Simulation summary

Within HSE06, Ti2GaC (R3m) is found to have a near-Fermi-level density of states (DOS, window half-width ≈ 0.2 eV) of 0.211 states/eV per atom and a mean Fermi velocity ⟨v_F⟩ of 6.147 10⁵ m/s.
FeCo2AlC (P4/mmm) (+1% biaxial strain in the (100) plane) was studied in WC, where its near-Fermi-level density of states (DOS, window half-width ≈ 0.2 eV) equals 0.737 states/eV per atom, its degree of spin polarisation around E_F equals -38.02 % and its largest local spin magnetic moment μ_spin equals 0.691 μ_B.
Ni5AsTe2 (I4/mmm) was studied in rVV10, where its near-Fermi-level density of states (DOS, window half-width ≈ 0.2 eV) equals 0.810 states/eV per atom, its isotropic shear modulus μ (Hill approximation) equals 19.01 GPa, its VRH-averaged elastic modulus E equals 49.94 GPa, its stiffness matrix element C11 equals 100.7 GPa, its stiffness matrix element C12 equals -10.72 GPa and its stiffness matrix element C13 equals 40.23 GPa.
Within r2SCAN, BaLa2Pt (R3m) (in the BaLa2Co lattice) is found to have a near-Fermi-level density of states (DOS, window half-width ≈ 0.2 eV) of 1.225 states/eV per atom and a mean Fermi velocity ⟨v_F⟩ of 1.993 10⁵ m/s.
Within rSCAN, Y4PdZn (P4/mmm) is found to have a near-Fermi-level density of states (DOS, window half-width ≈ 0.2 eV) of 1.006 states/eV per atom.
LuAg2In (Fm-3m) was studied in SCAN, where its near-Fermi-level density of states (DOS, window half-width ≈ 0.2 eV) equals 0.313 states/eV per atom and its mean Fermi velocity ⟨v_F⟩ equals 8.127 10⁵ m/s.
Within LDA, BaAuGe (P6_3/mmc) is found to have a near-Fermi-level density of states (DOS, window half-width ≈ 0.2 eV) of 0.819 states/eV per atom.
Within WC, ZrTa3B4 (Pmm2) is found to have a near-Fermi-level density of states (DOS, window half-width ≈ 0.2 eV) of 0.231 states/eV per atom.
Within HSE06, La4SnGe3 (Cm) (-1% (010) biaxial strain) is found to have a near-Fermi-level density of states (DOS, window half-width ≈ 0.2 eV) of 0.614 states/eV per atom, an E_strained − E_unstrained of 2.741 meV/atom and a mean biaxial stress (tension positive) of -1.522 GPa.
ZrHf3C4 (Cmmm) was studied in LAK, where its near-Fermi-level density of states (DOS, window half-width ≈ 0.2 eV) equals 0.112 states/eV per atom.
TaRhCoCu (F-43m) was studied in r2SCAN+rVV10, where its near-Fermi-level density of states (DOS, window half-width ≈ 0.2 eV) equals 0.265 states/eV per atom and its mean Fermi velocity ⟨v_F⟩ equals 4.171 10⁵ m/s.
Hf2ZrNbN4 (Pmmm) was studied in r2SCAN+D3(BJ), where its near-Fermi-level density of states (DOS, window half-width ≈ 0.2 eV) equals 0.326 states/eV per atom.
Hf3ZrBi2P2 (P3m1) was studied in HSE06, where its near-Fermi-level density of states (DOS, window half-width ≈ 0.2 eV) equals 0.207 states/eV per atom.
Within HSEsol, MoNi (Pmma) (on the lattice of MoIr) is found to have a near-Fermi-level density of states (DOS, window half-width ≈ 0.2 eV) of 0.657 states/eV per atom and a mean Fermi velocity ⟨v_F⟩ of 4.001 10⁵ m/s.
Ti2Ru (P-3m1) was studied in HSE06, where its near-Fermi-level density of states (DOS, window half-width ≈ 0.2 eV) equals 0.410 states/eV per atom, its degree of spin polarisation around E_F equals 15.02 % and its largest local spin magnetic moment μ_spin equals 1.447 μ_B.
InTiZnGa (Pmmm) was studied in HSEsol, where its near-Fermi-level density of states (DOS, window half-width ≈ 0.2 eV) equals 0.229 states/eV per atom and its mean Fermi velocity ⟨v_F⟩ equals 8.398 10⁵ m/s.
Hf2VPt (Fm-3m) was studied in HSE06, where its near-Fermi-level density of states (DOS, window half-width ≈ 0.2 eV) equals 0.781 states/eV per atom, its degree of spin polarisation around E_F equals -31.38 % and its largest local spin magnetic moment μ_spin equals 2.173 μ_B.
Pb5C4Ge (I-4m2) ((001) plane strained biaxially by +1%, remaining dimensions unchanged) was studied in OFR2, where its near-Fermi-level density of states (DOS, window half-width ≈ 0.2 eV) equals 0.140 states/eV per atom.
Within AM05, YNi4Sn (Cmmm) is found to have a near-Fermi-level density of states (DOS, window half-width ≈ 0.2 eV) of 0.779 states/eV per atom.
LaNiO3 (Imma) (+2.25% shear strain between [010] and [001]) was studied in r2SCAN-L, where its near-Fermi-level density of states (DOS, window half-width ≈ 0.2 eV) equals 0.308 states/eV per atom.
MgTi2Ta (Cmmm) (in the MgSc2Ta lattice) was studied in r2SCAN, where its near-Fermi-level density of states (DOS, window half-width ≈ 0.2 eV) equals 0.844 states/eV per atom, its mean Fermi velocity ⟨v_F⟩ equals 2.484 10⁵ m/s, its ħω_p (directional average) equals 2.892 eV and its mean ρ_0 × λ over crystal directions equals 17.57 10⁻¹⁶ Ω m².
CaAuAl6 (P4/mmm) was studied in vdW-DF-cx, where its near-Fermi-level density of states (DOS, window half-width ≈ 0.2 eV) equals 0.184 states/eV per atom.
Within revTPSS, Li5Pd (P-62m) is found to have a near-Fermi-level density of states (DOS, window half-width ≈ 0.2 eV) of 0.340 states/eV per atom.
Au2SiSb (R3m) was studied in rev-vdW-DF2, where its near-Fermi-level density of states (DOS, window half-width ≈ 0.2 eV) equals 0.459 states/eV per atom and its mean Fermi velocity ⟨v_F⟩ equals 8.367 10⁵ m/s.
Within r2SCAN+SOC, Ni3AgN (Pm-3m) is found to have a near-Fermi-level density of states (DOS, window half-width ≈ 0.2 eV) of 0.728 states/eV per atom, a largest local spin magnetic moment μ_spin of 0.357 μ_B and a max. abs. orbital moment on a single atom of 0.040 μ_B.
Within r2SCAN+rVV10, ScCo3B2 (P6/mmm) (ε_[11-20] = +3%, uniaxial) is found to have a near-Fermi-level density of states (DOS, window half-width ≈ 0.2 eV) of 0.509 states/eV per atom, an E_strained − E_unstrained of 8.138 meV/atom and an axial stress under uniaxial loading (tensile positive) of 8.623 GPa.
LaYSeP (R3m) was studied in PBEsol, where its near-Fermi-level density of states (DOS, window half-width ≈ 0.2 eV) equals 0.359 states/eV per atom, its mean Fermi velocity ⟨v_F⟩ equals 6.465 10⁵ m/s, its isotropic shear modulus μ (Hill approximation) equals 47.61 GPa, its VRH-averaged elastic modulus E equals 119.8 GPa, its stiffness matrix element C11 equals 142.8 GPa and its stiffness matrix element C12 equals 41.83 GPa.
Within PBEsol, Lu3HfPd4 (Cm) is found to have a near-Fermi-level density of states (DOS, window half-width ≈ 0.2 eV) of 0.561 states/eV per atom.
Within HSE03+SOC, Ag2PtCuAl2 (C2) is found to have a near-Fermi-level density of states (DOS, window half-width ≈ 0.2 eV) of 0.315 states/eV per atom.
Within LDA, VFe3 (Pm-3m) (ε_[111] = +1%, uniaxial) (remark: doubtful) is found to have a near-Fermi-level density of states (DOS, window half-width ≈ 0.2 eV) of 1.267 states/eV per atom, a mean Fermi velocity ⟨v_F⟩ of 2.882 10⁵ m/s, a degree of spin polarisation around E_F of -25.11 % and a largest local spin magnetic moment μ_spin of 1.404 μ_B.
Within r2SCAN, MgNiZn (Imma) is found to have a near-Fermi-level density of states (DOS, window half-width ≈ 0.2 eV) of 0.413 states/eV per atom, a ħω_p (directional average) of 5.424 eV and a mean ρ_0 × λ over crystal directions of 11.15 10⁻¹⁶ Ω m².
TiRhNi2 (I4/mmm) (at 4.5 GPa) was studied in PBEsol, where its near-Fermi-level density of states (DOS, window half-width ≈ 0.2 eV) equals 1.131 states/eV per atom, its mean Fermi velocity ⟨v_F⟩ equals 1.872 10⁵ m/s, its degree of spin polarisation around E_F equals -28.56 % and its largest local spin magnetic moment μ_spin equals 0.280 μ_B.